Simulation summary

Formula & Space group & Method & Calculated band gap [eV] \\
\hline
MnPtIrO6 & P-31c & HSE06 & 0.00 \\
EuZnSb2 & P4/nmm & r2SCAN+rVV10 & 0.00 \\
KMoCl6 & C2/c & HSE06 & 1.45 \\
Rb2NaTlF6 & Fm-3m & r2SCAN & 4.41 \\